Calculated properties

Calculations on V2CrMn [P4/mmm] with r²SCAN yield a lattice constant a of 4.066 Å, a lattice constant c of 2.872 Å, a density of 7.303 g/cm³ and a mean distance to the nearest neighbour of 2.489 Å.

With HSE06, we obtain for FePdS2 [P-6m2] (at the lattice parameters of VPdS2) a density of states within about 0.2 eV of the Fermi level of 0.260 states/eV per atom, a spin polarisation near the Fermi level of 54.64 %, a shear modulus (Hill average) of 39.40 GPa, a Young's modulus (Hill average) of 104.2 GPa, an elastic constant C11 of 123.3 GPa and an elastic constant C12 of 50.28 GPa.

Calculations on H8NC3Cl [P2_1/c] (under uniaxial strain of +1.2% in the [010] direction) with r2SCAN+D3(BJ)-ATM yield a calculated smallest direct gap of 6.302 eV.

Calculations on Ti6O [P-31m] (+1% uniaxial strain along [0001]) with optB86b-vdW yield a density of states within about 0.2 eV of the Fermi level of 0.802 states/eV per atom.

Calculations on CsSnI2Br perovskite [P4/mmm] with MACE-MPA-0 (machine-learned potential) yield a bulk modulus of 18 GPa.

With PBEsol, we obtain for Co4Ni3Ag [P-4m2] a density of states within about 0.2 eV of the Fermi level of 1.045 states/eV per atom, a spin polarisation near the Fermi level of -69.63 % and a largest spin moment on one atom of 1.670 μB.

Calculations on CTe2 [Pbcn] (at 1 GPa) with PBEsol0 yield a calculated smallest direct gap of 1.755 eV.

With r2SCAN+rVV10, we obtain for 1T-TiSeS a bulk modulus of 39 GPa.